Computed values

## AlN, Ge–N defect pair (Ge_{Al}–N_{i}), charge -1, spin 1/2, about Cs symmetry, nucleus: N with 3 Al at 1.83 to 1.91 Å and 1 Ge at 2.03 Å, 2.03 Å from the atom with the most spin
r²SCAN on HSE06 geometries results
remark: this charge is never the stable one; in a test radical the isotropic part was over 25% off the all-electron value
¹⁴N Fermi contact hyperfine constant: 44.3 MHz
dipolar hyperfine coupling T of ¹⁴N (A∥ = A_iso + 2T): 7.35 MHz

## GaN, As–Fe defect pair (As_{N}–Fe_{Ga}), charge +1, spin 2, about C3v symmetry, nucleus: N with 4 Ga at 1.97 to 2.00 Å, 2.66 Å from the atom with the most spin
HSE06 results
remark: may be spin-contaminated
¹⁴N Fermi contact hyperfine constant: 1.03 MHz
dipolar hyperfine coupling T of ¹⁴N (A∥ = A_iso + 2T): 0.44 MHz
C_Q(¹⁴N): 0.29 MHz
EFG asymmetry parameter η: 0.00
integrated spin magnetization in the atom's Voronoi volume: 0.021 electrons
PAW-sphere s spin population of the atom: 0.002 electrons

## h-BN, Mg–O defect pair (Mg_{B}–O_{N}), at the measured lattice, charge -1, spin 1/2, about Cs symmetry, nucleus: N with 2 B at 1.38 to 1.39 Å and 1 Mg at 1.92 Å, 3.93 Å from the atom with the most spin, mean of 2 alike
DD-PBE0 on HSE06 geometries results
¹⁴N Fermi contact hyperfine constant: 1.00 MHz
dipolar hyperfine coupling T of ¹⁴N (A∥ = A_iso + 2T): 0.20 MHz
C_Q(¹⁴N): -3.01 MHz
integrated spin magnetization in the atom's Voronoi volume: 0.002 electrons